First-principles data

According to r²SCAN, full-Heusler Co₂FeAl (-1.5% axial strain in the [111] direction) has an a of 5.642 angstrom, a theoretical density of 7.426 g/cm³, a mean nearest-neighbour distance of 2.413 angstrom, a minimum first-shell coordination distance d_min of Al of 2.415 angstrom, a distance from Al to its farthest first-shell neighbor of 2.452 angstrom and a ⟨ε⊥⟩ of 0.283 %. Experimentally, unstrained Co2FeAl (Heusler, Fm-3m) has a = 5.73 Å.
According to PET-OMAD-S (machine-learned potential), In4NP3 (R3m) (+3% biaxial strain in the (0001) plane) has an average volume per atom of 23.8 Å³/atom.
At the HSE level, magnesium indium oxide (No. 63) shows a computed bandgap energy of 3.00 eV.
At the BEEF-vdW level, In4PAsSb2 (I-4) shows an average volume per atom of 32.6 Å³/atom.
According to DFT-LDA, La₂YAlN (No. 123) has a N(E) within ~0.4 eV of EF of 0.557 states/eV per atom, a Voigt–Reuss–Hill shear modulus of 50.09 GPa, a VRH Young's modulus of 124.7 GPa, a maximum zone-centre vibrational frequency of the computational cell of 383.7 cm-1, a Hill-averaged Poisson ratio of 0.245 and a longitudinal sound speed in the polycrystalline material of 5.074 km/s.
According to r2SCANh, CsAuMgTe₂ (No. 67) has a computed minimum direct energy gap of 3.271 eV.
At the PET-OMat-S+D3(BJ) (machine-learned potential) level, MgZnGeO4 (Imma) shows a lowest ω_opt(Γ) (< 0 if imaginary) of 139.5 cm-1, an orientation-averaged phonon thermal conductivity at 300 K of 16.07 W/m·K and a mean κ_lat of the monoisotopic crystal at T = 300 K of 16.58 W/m·K.
According to r²SCAN, K₂Mg₃GeP₄ (No. 21) has a ΔEf of -0.63 eV atom⁻¹.
According to MACE-MPA-0 (machine-learned potential), CsRbNa₂Zr₂O₆ (No. 38) has a ΔEf of -2.59 eV atom⁻¹.
At the r²SCAN level, BeCdHgS₃ (No. 8) shows an average volume per atom of 21.3 Å³/atom.
According to r²SCAN, CdLaY (No. 63) has an e-ph coupling constant of 0.448 and an electron mean free path λ (300 K) of 3.401 nm.
At the r2SCAN+SOC level, HfTa2Cu (P4/mmm) shows a N(E) within ~0.4 eV of EF of 0.920 states/eV per atom.
At the PET-MAD-S 1.6 (machine-learned potential) level, Ag₂MgI₄ (No. 111) (remark: without LO-TO splitting) shows a highest-frequency Γ mode without LO–TO splitting of 259 cm-1.
According to MS-B86bl, CdSiN₂ (No. 122) (remark: doubtful: it includes the strain energy of another functional's geometry) has a ΔEf of -0.43 eV atom⁻¹.
At the GGA-PBEsol level, WRuAl (I4mm) (remark: without LO-TO splitting) shows a highest-frequency Γ mode without LO–TO splitting of 349 cm-1.
At the GGA-PBEsol level, NaCl₂ (No. 139) shows a ΔEf of -1.23 eV atom⁻¹.